Computed values

| crystal | case | theory | remark | result |
|---|---|---|---|---|
| w-Al<sub>0.75</sub>Sc<sub>0.25</sub>N:La with La at 8.33% of cation sites | (0001) film at +3% biaxial strain, one quasi-random Al32Sc12La4N48 cell, single domain | r2SCAN+rVV10 | not checked against measurements | stiffness coefficient C11 242 GPa; stiffness coefficient C12 116 GPa; stiffness coefficient C13 118 GPa; stiffness coefficient C33 178 GPa; stiffness coefficient C44 97 GPa |
| polar orthorhombic (Pca21) Hf0.25Zr0.75O2 with uncompensated vacancies on 4.69% of the O sites | stress-free, one quasi-random Zr24Hf8O61 cell, single domain, axis 1 the long one and 3 along the polarization as counted from fluorite | DFT (r2SCAN) | not checked against measurements | stiffness coefficient C11 356 GPa; stiffness coefficient C22 369 GPa; stiffness coefficient C33 333 GPa; stiffness coefficient C23 116 GPa; stiffness coefficient C13 104 GPa; stiffness coefficient C12 142 GPa |
| o-ZrO<sub>2</sub> (Pca2₁, polar) with 3.12% of O sites vacant and uncompensated | stress-free, Zr32O62 cell, single domain, axis 1 the long one and 3 along the polarization as counted from fluorite | hybrid DFT (HSE06) | not checked against measurements | stiffness coefficient C11 353 GPa; stiffness coefficient C22 387 GPa; stiffness coefficient C33 364 GPa; stiffness coefficient C23 123 GPa; stiffness coefficient C13 101 GPa; stiffness coefficient C12 138 GPa |
| Hf<sub>0.75</sub>Zr<sub>0.25</sub>O<sub>2</sub> (polar orthorhombic Pca2₁) doped with Ga on 6.25% of the cation sublattice and charge-balanced by vacancies on 1.56% of O sites | stress-free, one quasi-random Hf23Zr7Ga2O63 cell, single domain, axis 1 the long one and 3 along the polarization as counted from fluorite | hybrid DFT (HSE06) | not checked against measurements | stiffness coefficient C11 315 GPa; stiffness coefficient C22 396 GPa; stiffness coefficient C33 405 GPa; stiffness coefficient C23 130 GPa; stiffness coefficient C13 91 GPa; stiffness coefficient C12 119 GPa |
| N-substituted o-Hf<sub>0.5</sub>Zr<sub>0.5</sub>O<sub>2</sub> (Pca2₁, polar) with N on 6.25% of anion sites and compensating vacancies on 3.12% of O sites | stress-free, one quasi-random Hf16Zr16O58N4 cell, single domain, axis 1 the long one and 3 along the polarization as counted from fluorite | DFT-PBEsol | not checked against measurements | stiffness coefficient C11 351 GPa; stiffness coefficient C22 407 GPa; stiffness coefficient C33 403 GPa; stiffness coefficient C23 139 GPa; stiffness coefficient C13 111 GPa; stiffness coefficient C12 142 GPa |
| B-doped wurtzite AlN with B on 25% of cation sites, filling adjacent (0001) planes one after another | stress-free, Al36B12N48 cell, single domain | DFT (LDA) | not checked against measurements | stiffness coefficient C11 345 GPa; stiffness coefficient C12 118 GPa; stiffness coefficient C13 121 GPa; stiffness coefficient C33 406 GPa; stiffness coefficient C44 107 GPa |
| Zr-doped wurtzite AlN with Zr on 6.25% of cation sites and charge-compensating vacancies on 2.08% of cation sites | (0001) film at -1% biaxial strain, one quasi-random Al44Zr3N48 cell, single domain | r2SCAN+rVV10 | not checked against measurements | stiffness coefficient C11 385 GPa; stiffness coefficient C12 157 GPa; stiffness coefficient C13 114 GPa; stiffness coefficient C33 341 GPa; stiffness coefficient C44 109 GPa |
| wurtzite Al0.75Sc0.25N with Si on 6.25% of the cation sites and compensating vacancies on 2.08% of the cation sites | (0001) film at -3% biaxial strain, one quasi-random Al32Sc12Si3N48 cell, single domain | DFT-PBEsol | not checked against measurements | stiffness coefficient C11 331 GPa; stiffness coefficient C12 167 GPa; stiffness coefficient C13 122 GPa; stiffness coefficient C33 291 GPa; stiffness coefficient C44 73 GPa |